Relaxed structures from a DFT study of the reaction O-H* + FeCp2 → O-Fe(C5H5)* + CpH (first ligand exchange) on hydroxylated α-Al2O3(0001), with 15.3 bridging OH per nm²

They can include metastable forms and reference structures, such as a clean host or a free molecule. Learned potentials proposed many of the starting structures, and made any amorphous part.

A slab (Al49C5FeH25O84), relaxed in r2SCAN+rVV10 with the first 35 atoms held:
164
Lattice="12.5758 0 0 -6.2879 10.891 0 0 0 25" pbc="T T F"
Al 0.001 0 6
Al 8.085 1.556 6
Al 3.594 3.112 6
Al -0.897 4.668 6
Al 7.187 6.224 6
Al 2.696 7.78 6
Al -1.796 9.335 6
O 11.002 0.59 6.137
O 1.299 1.069 6.137
O 3.871 1.453 6.137
O 6.511 2.146 6.137
O 9.383 2.625 6.137
O -0.621 3.009 6.137
O 2.019 3.702 6.137
O 4.892 4.181 6.137
O 7.464 4.565 6.137
O -2.472 5.258 6.137
O 0.401 5.737 6.137
O 2.972 6.121 6.137
O 5.612 6.814 6.137
O -4.091 7.293 6.137
O -1.519 7.677 6.137
O 1.121 8.369 6.137
O 3.994 8.848 6.137
O 6.565 9.233 6.137
O -3.37 9.925 6.137
O -0.498 10.404 6.137
O 2.074 10.789 6.137
Al 5.391 1.038 7.002
Al 0.899 2.594 7.002
Al 8.984 4.149 7.002
Al 4.492 5.705 7.002
Al 0.001 7.261 7.002
Al -4.491 8.817 7.002
Al 3.594 10.373 7.002
Al 2.694 0.519 7.279
Al 10.781 2.077 7.282
Al 6.29 3.631 7.281
Al 1.795 5.186 7.28
Al -2.694 6.74 7.28
Al 5.391 8.299 7.281
Al 0.9 9.856 7.28
O 4.28 0.065 8.283
O 6.791 0.557 8.283
O 9.6 0.932 8.28
O -0.214 1.62 8.279
O 2.3 2.111 8.27
O 5.11 2.488 8.281
O 7.867 3.175 8.282
O 10.38 3.67 8.277
O 0.613 4.047 8.279
O 3.38 4.733 8.279
O 5.888 5.225 8.279
O 8.697 5.599 8.278
O -1.12 6.294 8.273
O 1.401 6.789 8.274
O 4.207 7.156 8.28
O 6.969 7.845 8.279
O -3.092 8.338 8.278
O -0.284 8.715 8.284
O 2.478 9.401 8.284
O 4.994 9.896 8.281
O -4.773 10.267 8.277
Al 3.595 3.105 9.143
Al 2.697 7.779 9.147
Al -1.802 9.335 9.149
Al 0.007 0 9.155
Al 8.091 1.557 9.153
Al -0.907 4.67 9.167
Al 7.187 6.221 9.151
Al 5.393 1.033 9.616
Al 0.891 2.592 9.609
Al 8.983 4.15 9.618
Al 4.491 5.704 9.609
Al -0.011 7.275 9.596
Al -4.494 8.817 9.609
Al 3.604 10.378 9.614
O 2.221 3.584 10.436
O 0.196 5.663 10.432
O 8.37 0.12 10.465
O 11.192 0.486 10.474
O 1.121 0.964 10.462
O 3.876 1.671 10.466
O 6.695 2.027 10.476
O 9.197 2.521 10.473
O -0.615 3.238 10.46
O 4.701 4.079 10.478
O 7.453 4.783 10.463
O -2.285 5.136 10.471
O 2.963 6.337 10.464
O 5.794 6.704 10.464
O 8.29 7.182 10.457
O -1.524 7.897 10.472
O 1.306 8.249 10.483
O 3.818 8.739 10.464
O 6.571 9.462 10.463
O -3.181 9.814 10.462
O -0.672 10.288 10.482
Al 1.746 5.164 11.309
Al 2.703 0.514 11.395
Al 10.791 2.097 11.399
Al 6.288 3.625 11.394
Al -2.72 6.711 11.373
Al 5.414 8.31 11.392
Al 0.925 9.849 11.375
Al -0.014 0.043 11.73
Al 8.069 1.574 11.727
Al 3.567 3.131 11.712
Al 7.145 6.239 11.724
Al 2.73 7.785 11.719
Al -1.818 9.338 11.713
Al -0.846 4.695 11.782
O 6.95 0.414 12.617
O 9.609 1.112 12.579
O -0.403 1.569 12.626
O 2.448 2.006 12.59
O 5.1 2.66 12.576
O 7.654 3.091 12.633
O -2.011 3.568 12.631
O 0.697 4.335 12.56
O 3.158 4.687 12.619
O 6.022 5.107 12.614
O 8.675 5.747 12.557
O -1.403 6.207 12.639
O 4.256 7.312 12.552
O 6.776 7.771 12.623
O -2.974 8.226 12.58
H 7.543 8.369 12.636
O -0.271 8.814 12.618
O 2.285 9.304 12.617
O 5.147 9.791 12.605
O -4.763 10.445 12.571
O -2.204 10.854 12.633
H 4.823 0.594 12.659
H 0.326 2.218 12.656
H 8.402 3.713 12.658
H 3.909 5.31 12.665
O 1.64 6.669 12.685
H -0.814 6.96 12.743
H 3.036 9.921 12.66
H 0.839 7.19 12.821
H 7.375 0.145 13.436
H 6.414 4.835 13.447
H 5.517 9.503 13.443
H 9.771 1.394 13.479
H 2.768 1.782 13.466
H 5.268 2.913 13.483
H -1.59 3.293 13.451
H 8.892 5.952 13.465
H 4.372 7.488 13.485
H -2.697 7.981 13.464
H -0.171 9.228 13.479
H -4.599 10.699 13.479
Fe 1.724 5.1 14.018
H 0.51 3.003 15.289
H 3.163 3.28 15.523
C 1.029 3.932 15.477
C 0.433 5.236 15.544
H -0.617 5.471 15.456
C 2.439 4.081 15.584
C 2.745 5.478 15.733
C 1.503 6.175 15.687
H 1.397 7.251 15.688
H 3.726 5.915 15.85

A slab (Al49C5FeH25O84), relaxed in r2SCAN+rVV10 with the first 35 atoms held:
164
Lattice="12.5758 0 0 -6.2879 10.891 0 0 0 25" pbc="T T F"
Al 0.001 0 6
Al 8.085 1.556 6
Al 3.594 3.112 6
Al -0.897 4.668 6
Al 7.187 6.224 6
Al 2.696 7.78 6
Al -1.796 9.335 6
O 11.002 0.59 6.137
O 1.299 1.069 6.137
O 3.871 1.453 6.137
O 6.511 2.146 6.137
O 9.383 2.625 6.137
O -0.621 3.009 6.137
O 2.019 3.702 6.137
O 4.892 4.181 6.137
O 7.464 4.565 6.137
O -2.472 5.258 6.137
O 0.401 5.737 6.137
O 2.972 6.121 6.137
O 5.612 6.814 6.137
O -4.091 7.293 6.137
O -1.519 7.677 6.137
O 1.121 8.369 6.137
O 3.994 8.848 6.137
O 6.565 9.233 6.137
O -3.37 9.925 6.137
O -0.498 10.404 6.137
O 2.074 10.789 6.137
Al 5.391 1.038 7.002
Al 0.899 2.594 7.002
Al 8.984 4.149 7.002
Al 4.492 5.705 7.002
Al 0.001 7.261 7.002
Al -4.491 8.817 7.002
Al 3.594 10.373 7.002
Al 2.695 0.517 7.281
Al 10.779 2.073 7.282
Al 6.291 3.63 7.28
Al 1.796 5.191 7.278
Al -2.694 6.744 7.279
Al 5.39 8.297 7.281
Al 0.9 9.854 7.282
O 4.271 0.071 8.286
O 6.786 0.561 8.281
O 9.599 0.933 8.281
O -0.216 1.619 8.285
O 2.295 2.114 8.284
O 5.105 2.49 8.284
O 7.87 3.174 8.283
O 10.386 3.665 8.283
O 0.612 4.039 8.279
O 3.379 4.728 8.273
O 5.894 5.223 8.278
O 8.703 5.597 8.279
O -1.121 6.292 8.271
O 1.399 6.785 8.273
O 4.215 7.158 8.27
O 6.974 7.842 8.281
O -3.094 8.341 8.277
O -0.288 8.717 8.275
O 2.481 9.403 8.279
O 4.993 9.893 8.278
O -4.777 10.269 8.282
Al 3.593 3.114 9.141
Al -0.902 4.673 9.147
Al 8.088 1.551 9.155
Al 7.197 6.219 9.152
Al 2.702 7.784 9.165
Al -1.798 9.335 9.155
Al 6.284 10.884 9.152
Al 5.386 1.04 9.616
Al 0.892 2.589 9.605
Al 8.986 4.143 9.617
Al 4.506 5.711 9.595
Al -0.006 7.276 9.605
Al -4.494 8.809 9.614
Al 3.586 10.362 9.619
O 0.192 5.617 10.419
O 2.99 6.345 10.411
O 8.357 0.122 10.465
O 11.184 0.469 10.475
O 1.103 0.963 10.479
O 3.854 1.689 10.476
O 6.689 2.038 10.473
O 9.203 2.517 10.476
O -0.603 3.214 10.497
O 2.196 3.608 10.471
O 4.702 4.083 10.473
O 7.468 4.783 10.466
O -2.281 5.13 10.472
O 5.809 6.692 10.461
O 8.312 7.182 10.47
O -1.524 7.906 10.456
O 1.303 8.264 10.451
O 3.799 8.737 10.473
O 6.556 9.442 10.464
O -3.192 9.813 10.47
O -0.693 10.305 10.472
Al 1.786 5.269 11.286
Al 2.682 0.514 11.375
Al 10.785 2.06 11.406
Al 6.295 3.63 11.394
Al -2.665 6.735 11.39
Al 5.368 8.266 11.389
Al 0.901 9.849 11.39
Al 8.063 1.572 11.729
Al 3.579 3.154 11.702
Al -0.891 4.671 11.73
Al 7.184 6.239 11.722
Al -1.82 9.367 11.735
Al 6.242 10.853 11.722
Al 2.619 7.753 11.783
O 1.533 6.588 12.534
O 4.212 7.282 12.542
O 4.035 0.017 12.622
O 6.928 0.451 12.603
O 9.603 1.098 12.573
O 2.37 2.08 12.612
O 5.088 2.667 12.581
O 7.66 3.095 12.633
O -1.994 3.539 12.629
O 0.699 4.297 12.646
O 3.18 4.69 12.627
O 6.05 5.11 12.611
H 3.91 5.339 12.634
O 8.729 5.761 12.57
O -1.277 6.201 12.604
H -0.464 6.746 12.638
O 6.766 7.751 12.628
O -2.926 8.217 12.624
H 7.517 8.365 12.643
O -0.277 8.898 12.555
O 2.258 9.31 12.641
O 5.119 9.734 12.609
O -4.768 10.445 12.557
H 4.796 0.621 12.657
O -0.452 1.453 12.68
H 1.08 3.406 12.675
H 8.406 3.718 12.657
H 3.029 9.901 12.656
H 0.396 1.899 12.766
H 7.283 0.159 13.445
H 6.436 4.831 13.445
H -2.503 7.922 13.435
H 9.769 1.33 13.486
H 2.719 1.822 13.471
H 5.247 2.938 13.485
H -1.623 3.29 13.479
H 8.889 6.019 13.477
H 4.356 7.428 13.477
H -0.038 8.989 13.476
H 5.477 9.449 13.452
H -4.554 10.563 13.481
Fe 1.81 5.364 14.001
H 2.148 7.772 15.231
H -0.261 6.54 15.427
C 1.985 6.725 15.446
H 4.069 5.915 15.515
C 0.71 6.076 15.519
C 3.003 5.738 15.567
H 0.212 3.901 15.704
C 2.369 4.456 15.731
C 0.966 4.676 15.683
H 2.865 3.504 15.858

A slab (Al49C5FeH25O84), relaxed in r2SCAN+rVV10 with the first 35 atoms held:
164
Lattice="12.5758 0 0 -6.2879 10.891 0 0 0 25" pbc="T T F"
Al 0.001 0 6
Al 8.085 1.556 6
Al 3.594 3.112 6
Al -0.897 4.668 6
Al 7.187 6.224 6
Al 2.696 7.78 6
Al -1.796 9.335 6
O 11.002 0.59 6.137
O 1.299 1.069 6.137
O 3.871 1.453 6.137
O 6.511 2.146 6.137
O 9.383 2.625 6.137
O -0.621 3.009 6.137
O 2.019 3.702 6.137
O 4.892 4.181 6.137
O 7.464 4.565 6.137
O -2.472 5.258 6.137
O 0.401 5.737 6.137
O 2.972 6.121 6.137
O 5.612 6.814 6.137
O -4.091 7.293 6.137
O -1.519 7.677 6.137
O 1.121 8.369 6.137
O 3.994 8.848 6.137
O 6.565 9.233 6.137
O -3.37 9.925 6.137
O -0.498 10.404 6.137
O 2.074 10.788 6.137
Al 5.39 1.038 7.002
Al 0.899 2.594 7.002
Al 8.984 4.149 7.002
Al 4.492 5.705 7.002
Al 0.001 7.261 7.002
Al -4.49 8.817 7.002
Al 3.594 10.373 7.002
Al 2.694 0.518 7.278
Al 10.781 2.076 7.282
Al 6.292 3.633 7.281
Al 1.794 5.189 7.28
Al -2.693 6.741 7.281
Al 5.39 8.298 7.283
Al 0.9 9.853 7.281
O 4.275 0.067 8.285
O 6.789 0.56 8.28
O 9.599 0.932 8.279
O -0.213 1.617 8.277
O 2.3 2.111 8.271
O 5.106 2.489 8.281
O 7.867 3.177 8.281
O 10.38 3.671 8.275
O 0.616 4.043 8.279
O 3.38 4.737 8.275
O 5.892 5.228 8.281
O 8.7 5.601 8.279
O -1.118 6.292 8.276
O 1.401 6.785 8.276
O 4.209 7.157 8.284
O 6.97 7.845 8.284
O -3.093 8.34 8.278
O -0.283 8.715 8.278
O 2.481 9.4 8.283
O 4.993 9.891 8.28
O -4.775 10.269 8.281
Al 3.589 3.116 9.125
Al 6.287 10.889 9.15
Al 8.09 1.556 9.151
Al -0.905 4.669 9.167
Al 7.192 6.22 9.155
Al 2.694 7.777 9.159
Al -1.794 9.331 9.151
Al 5.395 1.035 9.608
Al 0.893 2.604 9.609
Al 8.991 4.153 9.615
Al 4.492 5.714 9.614
Al -0.005 7.265 9.608
Al -4.496 8.81 9.611
Al 3.591 10.368 9.615
O -0.631 3.22 10.445
O 2.236 3.585 10.444
O 0.202 5.633 10.436
O 8.359 0.119 10.464
O 11.188 0.475 10.467
O 1.119 0.978 10.469
O 3.868 1.672 10.471
O 6.694 2.035 10.469
O 9.193 2.518 10.464
O 4.721 4.081 10.467
O 7.468 4.791 10.465
O -2.281 5.134 10.476
O 2.971 6.333 10.471
O 5.799 6.703 10.477
O 8.304 7.185 10.47
O -1.521 7.905 10.464
O 1.307 8.258 10.464
O 3.81 8.739 10.477
O 6.571 9.462 10.473
O -3.191 9.812 10.468
O -0.689 10.301 10.47
Al 2.687 0.509 11.35
Al 10.776 2.08 11.381
Al 6.313 3.636 11.389
Al 1.749 5.18 11.362
Al -2.674 6.721 11.389
Al 5.395 8.298 11.398
Al 0.901 9.847 11.389
Al 12.55 0.033 11.725
Al 8.064 1.571 11.722
Al 3.619 3.131 11.666
Al 7.173 6.248 11.729
Al 2.673 7.785 11.738
Al -1.825 9.358 11.726
Al -0.846 4.661 11.775
O 0.7 4.204 12.529
O 4.055 0.023 12.613
O 6.933 0.445 12.608
H 4.834 0.607 12.618
O 9.602 1.095 12.565
O -0.436 1.549 12.621
O 5.128 2.663 12.564
O 7.676 3.098 12.627
O -2.026 3.551 12.624
O 3.154 4.62 12.639
O 6.051 5.109 12.624
O 8.712 5.766 12.573
O -1.309 6.207 12.624
O 1.52 6.669 12.562
H -0.545 6.809 12.646
O 4.216 7.311 12.588
O 6.772 7.77 12.634
O -2.944 8.225 12.613
O -0.287 8.896 12.574
O 2.27 9.315 12.632
O 5.154 9.779 12.62
O -4.758 10.497 12.576
O 2.485 2.109 12.719
H 0.263 2.227 12.653
H 8.437 3.704 12.651
H 7.537 8.369 12.658
H 3.018 9.936 12.655
H 3.861 5.272 12.802
H 7.319 0.165 13.441
H 3.02 1.664 13.388
H -1.618 3.253 13.442
H 6.477 4.817 13.434
H 1.664 6.312 13.443
H -2.546 7.936 13.437
H 5.557 9.493 13.443
H 9.774 1.364 13.467
H 5.264 2.939 13.47
H 8.89 6.013 13.479
H 4.356 7.603 13.488
H -0.108 9.133 13.483
H -4.612 10.79 13.475
Fe 1.874 3.79 13.981
H -0.446 4.518 15.202
H 0.363 1.954 15.416
C 0.558 4.182 15.421
C 0.989 2.829 15.509
C 1.696 5.041 15.534
H 1.682 6.123 15.553
C 2.418 2.847 15.688
C 2.849 4.197 15.7
H 3.061 1.98 15.771
H 3.874 4.533 15.778

A slab (Al49C5FeH25O84), relaxed in r2SCAN+rVV10 with the first 35 atoms held:
164
Lattice="12.5758 0 0 -6.2879 10.891 0 0 0 25" pbc="T T F"
Al 0.001 0 6
Al 8.085 1.556 6
Al 3.594 3.112 6
Al -0.897 4.668 6
Al 7.187 6.224 6
Al 2.696 7.78 6
Al -1.796 9.335 6
O 11.002 0.59 6.137
O 1.299 1.069 6.137
O 3.871 1.453 6.137
O 6.511 2.146 6.137
O 9.383 2.625 6.137
O -0.621 3.009 6.137
O 2.019 3.702 6.137
O 4.892 4.181 6.137
O 7.464 4.565 6.137
O -2.472 5.258 6.137
O 0.401 5.737 6.137
O 2.972 6.121 6.137
O 5.612 6.814 6.137
O -4.091 7.293 6.137
O -1.519 7.677 6.137
O 1.121 8.369 6.137
O 3.994 8.848 6.137
O 6.565 9.233 6.137
O -3.37 9.925 6.137
O -0.498 10.404 6.137
O 2.074 10.788 6.137
Al 5.39 1.038 7.002
Al 0.899 2.594 7.002
Al 8.984 4.149 7.002
Al 4.492 5.705 7.002
Al 0.001 7.261 7.002
Al -4.49 8.817 7.002
Al 3.594 10.373 7.002
Al 2.694 0.518 7.278
Al 10.781 2.076 7.282
Al 6.291 3.632 7.281
Al 1.795 5.188 7.28
Al -2.693 6.742 7.281
Al 5.39 8.298 7.282
Al 0.9 9.854 7.28
O 4.276 0.067 8.282
O 6.789 0.56 8.279
O 9.599 0.932 8.28
O -0.214 1.618 8.278
O 2.299 2.112 8.273
O 5.107 2.49 8.28
O 7.868 3.177 8.281
O 10.38 3.671 8.277
O 0.616 4.043 8.28
O 3.379 4.735 8.277
O 5.891 5.227 8.281
O 8.699 5.601 8.279
O -1.118 6.291 8.276
O 1.401 6.784 8.275
O 4.208 7.156 8.284
O 6.97 7.844 8.284
O -3.093 8.34 8.278
O -0.284 8.715 8.277
O 2.481 9.401 8.281
O 4.993 9.892 8.28
O -4.775 10.268 8.281
Al 3.591 3.113 9.13
Al 8.09 1.556 9.151
Al -0.904 4.669 9.165
Al 7.191 6.221 9.154
Al 2.694 7.778 9.156
Al -1.795 9.333 9.15
Al -6.287 10.889 9.15
Al 5.396 1.035 9.608
Al 0.893 2.6 9.61
Al 8.989 4.152 9.615
Al 4.49 5.711 9.615
Al -0.006 7.267 9.607
Al -4.494 8.812 9.612
Al 3.592 10.37 9.614
O 0.2 5.636 10.436
O 8.361 0.12 10.464
O 11.187 0.476 10.469
O 1.118 0.973 10.469
O 3.872 1.672 10.464
O 6.695 2.035 10.469
O 9.195 2.519 10.467
O -0.627 3.222 10.452
O 2.228 3.585 10.452
O 4.714 4.081 10.473
O 7.465 4.789 10.466
O -2.283 5.135 10.476
O 2.97 6.333 10.472
O 5.798 6.701 10.476
O 8.302 7.185 10.469
O -1.522 7.904 10.462
O 1.308 8.261 10.46
O 3.81 8.739 10.474
O 6.569 9.459 10.47
O -3.19 9.814 10.468
O -0.686 10.3 10.467
Al 2.691 0.513 11.366
Al 10.779 2.079 11.385
Al 6.308 3.634 11.39
Al 1.748 5.184 11.36
Al -2.68 6.724 11.388
Al 5.394 8.296 11.395
Al 0.901 9.848 11.387
Al 12.552 0.026 11.723
Al 8.065 1.572 11.722
Al 3.609 3.121 11.674
Al 7.17 6.246 11.728
Al 2.676 7.791 11.733
Al -1.824 9.353 11.723
Al -0.862 4.669 11.769
O 0.682 4.232 12.545
O 4.065 0.004 12.619
O 6.936 0.444 12.609
H 4.839 0.594 12.628
O 9.603 1.097 12.569
O -0.429 1.544 12.626
H 0.284 2.205 12.647
O 5.125 2.661 12.565
O 7.673 3.097 12.629
O -2.024 3.55 12.627
O 6.046 5.108 12.624
O 8.709 5.763 12.572
O -1.316 6.212 12.623
O 1.521 6.68 12.555
H -0.555 6.817 12.642
O 4.215 7.309 12.585
O 6.77 7.767 12.633
O -2.946 8.222 12.61
O -0.283 8.89 12.571
O 2.272 9.319 12.631
O 5.15 9.777 12.618
O -4.761 10.472 12.575
O 2.486 2.051 12.671
H 8.431 3.706 12.653
O 3.147 4.613 12.655
H 7.531 8.371 12.656
H 3.02 9.939 12.654
H 3.859 5.264 12.8
H 7.33 0.161 13.438
H 2.989 1.657 13.393
H -1.605 3.261 13.443
H 6.472 4.816 13.435
H -2.548 7.934 13.435
H 5.553 9.491 13.441
H 9.769 1.376 13.469
H 5.276 2.925 13.472
H 8.886 6.016 13.477
H 1.654 6.368 13.455
H 4.358 7.601 13.485
H -0.115 9.146 13.477
H -4.614 10.758 13.476
Fe 1.799 3.928 14.027
H -0.522 4.603 15.386
H 0.311 2.042 15.521
C 0.933 2.919 15.631
C 0.49 4.271 15.565
C 1.629 5.125 15.703
H 1.618 6.205 15.745
C 2.346 2.931 15.815
C 2.775 4.283 15.846
H 2.987 2.064 15.889
H 3.797 4.619 15.943

A slab (Al49C5FeH25O84), relaxed in r2SCAN+rVV10 with the first 35 atoms held:
164
Lattice="12.5758 0 0 -6.2879 10.891 0 0 0 25" pbc="T T F"
Al 0.001 0 6
Al 8.085 1.556 6
Al 3.594 3.112 6
Al -0.897 4.668 6
Al 7.187 6.224 6
Al 2.696 7.78 6
Al -1.796 9.335 6
O 11.002 0.59 6.137
O 1.299 1.069 6.137
O 3.871 1.453 6.137
O 6.511 2.146 6.137
O 9.383 2.625 6.137
O -0.621 3.009 6.137
O 2.019 3.702 6.137
O 4.892 4.181 6.137
O 7.464 4.565 6.137
O -2.472 5.258 6.137
O 0.401 5.737 6.137
O 2.972 6.121 6.137
O 5.612 6.814 6.137
O -4.091 7.293 6.137
O -1.519 7.677 6.137
O 1.121 8.369 6.137
O 3.994 8.848 6.137
O 6.565 9.233 6.137
O -3.37 9.925 6.137
O -0.498 10.404 6.137
O 2.074 10.789 6.137
Al 5.391 1.038 7.002
Al 0.899 2.594 7.002
Al 8.984 4.149 7.002
Al 4.492 5.705 7.002
Al 0.001 7.261 7.002
Al -4.491 8.817 7.002
Al 3.594 10.373 7.002
Al 2.694 0.521 7.282
Al 10.782 2.076 7.283
Al 6.287 3.631 7.281
Al 1.797 5.185 7.282
Al -2.694 6.741 7.28
Al 5.391 8.298 7.28
Al 0.899 9.854 7.277
O 4.276 0.066 8.28
O 6.79 0.557 8.282
O 9.599 0.931 8.282
O -0.217 1.622 8.283
O 2.297 2.116 8.281
O 5.105 2.488 8.282
O 7.868 3.175 8.282
O 10.383 3.67 8.281
O 0.614 4.044 8.278
O 3.378 4.731 8.277
O 5.891 5.225 8.276
O 8.698 5.599 8.278
O -1.117 6.291 8.281
O 1.396 6.784 8.272
O 4.21 7.157 8.274
O 6.972 7.844 8.281
O -3.092 8.336 8.279
O -0.287 8.714 8.273
O 2.482 9.403 8.273
O 4.995 9.895 8.281
O -4.774 10.267 8.28
Al 8.088 1.554 9.15
Al 2.695 7.78 9.13
Al -1.796 9.333 9.138
Al 0.006 0.003 9.155
Al 3.587 3.115 9.159
Al -0.894 4.668 9.154
Al 7.187 6.219 9.152
Al 5.382 1.047 9.609
Al 0.901 2.603 9.623
Al 8.981 4.147 9.612
Al 4.487 5.7 9.612
Al 0.002 7.254 9.612
Al -4.497 8.814 9.612
Al 3.601 10.368 9.61
O 2.96 6.333 10.438
O 1.3 8.289 10.434
O 8.372 0.112 10.472
O 11.186 0.472 10.476
O 1.11 0.961 10.468
O 3.865 1.675 10.465
O 6.698 2.025 10.474
O 9.199 2.514 10.469
O -0.622 3.227 10.475
O 2.194 3.6 10.485
O 4.707 4.073 10.465
O 7.462 4.783 10.465
O -2.294 5.14 10.468
O 0.201 5.626 10.461
O 5.801 6.698 10.462
O 8.303 7.186 10.468
O -1.509 7.902 10.474
O 3.803 8.739 10.466
O 6.563 9.453 10.468
O -3.186 9.81 10.465
O -0.684 10.303 10.467
Al 0.902 9.861 11.34
Al 2.692 0.519 11.39
Al 10.784 2.064 11.395
Al 6.285 3.625 11.391
Al -2.691 6.732 11.389
Al 5.393 8.292 11.391
Al 1.773 5.227 11.476
Al 12.551 0.012 11.731
Al 8.074 1.579 11.723
Al 3.558 3.147 11.725
Al -0.925 4.673 11.722
Al 7.165 6.239 11.723
Al 2.683 7.721 11.669
Al -1.827 9.344 11.698
O 4.234 7.306 12.527
O 6.973 0.423 12.618
H 4.796 0.636 12.628
O 9.602 1.085 12.585
O -0.421 1.534 12.636
O 2.44 1.994 12.602
O 5.106 2.645 12.567
O 7.662 3.091 12.633
O 10.525 3.54 12.614
O 0.597 4.248 12.628
O 3.165 4.648 12.638
O 6.047 5.103 12.615
O 8.707 5.766 12.572
O -1.326 6.197 12.627
H -0.517 6.737 12.642
O 1.523 6.729 12.576
O 6.771 7.763 12.628
O -2.925 8.218 12.618
H 7.526 8.375 12.649
O 5.13 9.77 12.622
O -4.767 10.425 12.568
O -2.208 10.867 12.623
H 0.333 2.147 12.676
H 8.412 3.709 12.659
H 3.885 5.295 12.694
O -0.275 8.945 12.662
O 2.249 9.226 12.658
H 3.022 9.805 12.802
H 7.398 0.162 13.44
H -1.631 3.275 13.436
H 6.449 4.818 13.438
H -2.488 7.923 13.422
H 5.535 9.458 13.436
H -0.355 9.579 13.385
H 9.766 1.403 13.473
H 2.797 1.745 13.457
H 5.259 2.926 13.469
H 0.751 4.714 13.455
H 8.866 6.039 13.475
H 4.33 7.468 13.465
H -4.594 10.673 13.476
Fe 1.294 7.956 14.03
H 1.153 5.569 15.495
C 1.19 6.642 15.611
H -0.964 7.226 15.581
H 3.391 7.043 15.735
C 2.381 7.424 15.724
C 0.072 7.522 15.661
C 1.986 8.786 15.832
C 0.566 8.852 15.803
H 2.655 9.633 15.892
H -0.03 9.751 15.875
